First-principles data

According to PET-OMat-S (machine-learned potential), AlOs4 (I4/m) has an elastic constant C44 of 89.36 GPa, a Poisson's ratio (Hill average) of 0.354, a longitudinal speed of sound in a polycrystal of 4.733 km/s, a transverse speed of sound in a polycrystal of 2.252 km/s and an elastic Debye temperature of 310.2 K.
At the DFT (r2SCAN) level, Cu2In2SnSb (R3m) (on the lattice of Au2In2SnSb) shows an elastic constant C44 of 11.82 GPa, a Poisson's ratio (Hill average) of 0.327, a longitudinal speed of sound in a polycrystal of 2.766 km/s, a transverse speed of sound in a polycrystal of 1.403 km/s and an elastic Debye temperature of 160.5 K.